DFT results

Formula, Space group, Theory, Voigt–Reuss–Hill shear modulus [GPa], Isotropic Young's modulus in the Voigt–Reuss–Hill (VRH) scheme [GPa], Poisson's ratio (Hill), Estimated Vickers hardness (empirical correlation) [GPa], Longitudinal wave speed cL in a polycrystal [km/s], Isotropic aggregate VS [km/s]
In4PAs2Sb, Pm, PET-MAD-S 1.6 (machine-learned potential), 24.48, 63.84, 0.304, 3.697, 4.004, 2.126